Computed values

According to PET-OMat-S (machine-learned potential), Cs2PbCuBr6 (Fm-3m) (remark: without LO-TO splitting) has a highest-frequency Γ mode without LO–TO splitting of 153 cm⁻¹.
At the optB88-vdW level, NaSb (P4/mmm) (remark: without LO-TO splitting) shows a highest-frequency Γ mode without LO–TO splitting of 179 cm⁻¹.